Calculated properties

[r²SCAN+U+rVV10] Cl6CuNaNp (P-31c): Np-site μ_spin magnitude (incl. SOC) = 2.73 Bohr magnetons, spin contribution to the total magnetic moment with SOC = 2.87 μB per formula unit
[r²SCAN+rVV10] Br2F4HgRu (C2/m): Ru-site μ_spin magnitude (incl. SOC) = 1.14 Bohr magnetons
[r²SCAN] GdIr2U (P2_1/m): Gd-site μ_spin magnitude (incl. SOC) = 7.06 Bohr magnetons, U-site μ_spin magnitude (incl. SOC) = 1.40 Bohr magnetons, Ir-site μ_spin magnitude (incl. SOC) = 0.14 Bohr magnetons, spin contribution to the total magnetic moment with SOC = 8.75 μB per formula unit
[r²SCAN] MgPa2S5 (Pbam): Pa-site μ_spin magnitude (incl. SOC) = 0.56 Bohr magnetons
[r²SCAN] AuCoNb (Cmcm): Co-site μ_spin magnitude (incl. SOC) = 1.26 Bohr magnetons
[r²SCAN+U] CaUNbO6 (P-31c): U-site μ_spin magnitude (incl. SOC) = 0.83 Bohr magnetons, spin contribution to the total magnetic moment with SOC = 0.93 μB per formula unit
[r²SCAN] CoPt6Rh2 (Fmmm): Co-site μ_spin magnitude (incl. SOC) = 2.32 Bohr magnetons, Rh-site μ_spin magnitude (incl. SOC) = 0.76 Bohr magnetons, Pt-site μ_spin magnitude (incl. SOC) = 0.24 Bohr magnetons, spin contribution to the total magnetic moment with SOC = 5.06 μB per formula unit
[r²SCAN] Pu2Br2F3 (C2/m): Pu-site μ_spin magnitude (incl. SOC) = 4.62 Bohr magnetons
[r²SCAN] Co4FeIr15 (P4/mmm): Fe-site μ_spin magnitude (incl. SOC) = 3.21 Bohr magnetons, Co-site μ_spin magnitude (incl. SOC) = 2.03 Bohr magnetons
[r²SCAN] Ca2Ir4MnSi3 (P-4m2): Mn-site μ_spin magnitude (incl. SOC) = 3.49 Bohr magnetons
[r²SCAN+U] F6FrNp (P-1): Np-site μ_spin magnitude (incl. SOC) = 1.67 Bohr magnetons, spin contribution to the total magnetic moment with SOC = 1.90 μB per formula unit
[r²SCAN] Fe3Pt4V2 (C2/m): V-site μ_spin magnitude (incl. SOC) = 1.66 Bohr magnetons, Pt-site μ_spin magnitude (incl. SOC) = 0.18 Bohr magnetons, spin contribution to the total magnetic moment with SOC = 6.03 μB per formula unit
[r²SCAN] Sc6IrGe2 (P-62m): Sc-site μ_spin magnitude (incl. SOC) = 0.17 Bohr magnetons, spin contribution to the total magnetic moment with SOC = 1.70 μB per formula unit
[r²SCAN] Sr2PuHfO6 (C2/m): Pu-site μ_spin magnitude (incl. SOC) = 3.37 Bohr magnetons, spin contribution to the total magnetic moment with SOC = 3.84 μB per formula unit
[r²SCAN] AgPtAsO6 (P-31c): Ag-site μ_spin magnitude (incl. SOC) = 0.41 Bohr magnetons
[r²SCAN] AmKO8W2 (C2/m): Am-site μ_spin magnitude (incl. SOC) = 5.30 Bohr magnetons
[r²SCAN+rVV10] LaSe4U (C2/m): U-site μ_spin magnitude (incl. SOC) = 1.22 Bohr magnetons
[r²SCAN] Cr6TaV5 (Cmmm): Ta-site μ_spin magnitude (incl. SOC) = 0.18 Bohr magnetons, V-site μ_spin magnitude (incl. SOC) = 1.11 Bohr magnetons, spin contribution to the total magnetic moment with SOC = 4.56 μB per formula unit
[r²SCAN] Co9HfTa2 (R-3m): Hf-site μ_spin magnitude (incl. SOC) = 0.31 Bohr magnetons, Co-site μ_spin magnitude (incl. SOC) = 1.65 Bohr magnetons, spin contribution to the total magnetic moment with SOC = 13.22 μB per formula unit
[r²SCAN+U+rVV10] Cl9Mn2PbTl3 (P-3m1): Mn-site μ_spin magnitude (incl. SOC) = 4.41 Bohr magnetons
[r²SCAN] Ca3Ni6Pd2Pt (R-3m): Ni-site μ_spin magnitude (incl. SOC) = 0.51 Bohr magnetons, spin contribution to the total magnetic moment with SOC = 2.76 μB per formula unit
[r²SCAN+U+rVV10] Cl6Rb2W (C2/m): W-site μ_spin magnitude (incl. SOC) = 1.23 Bohr magnetons
[r²SCAN+rVV10] TlCu2OsCl8 (P-1): Cu-site μ_spin magnitude (incl. SOC) = 0.31 Bohr magnetons, Os-site μ_spin magnitude (incl. SOC) = 1.08 Bohr magnetons
[r²SCAN] FNiSb (Pmmn): Ni-site μ_spin magnitude (incl. SOC) = 0.32 Bohr magnetons, spin contribution to the total magnetic moment with SOC = 0.27 μB per formula unit